Q: What does r²SCAN+rVV10 give for a surface O atom (bonded to 3 Zr, and to Cl of the adsorbate; 0.5 Å below the adsorbate-free surface's top heavy atom) beside intact adsorbed ClF3 on ZrO2(-111) (monoclinic, clean surface) (surface coverage 0.75 nm⁻²) (remark: at best metastable, as a reacted form is lower)?
A: The min. O-Zr bond distance is 2.24 Å, the distance from O to its farthest bonded Zr neighbor is 2.42 Å and the r(O_surf–Cl_ads) is 1.90 Å.